First-principles data

We ran PBE0 on Ba3SrPd4Te4 [C2] (remark: doubtful: it includes the strain energy of another functional's geometry) and found that its mixing enthalpy with respect to I41md BaPdTe and I41md SrPdTe is 4.045 meV atom⁻¹.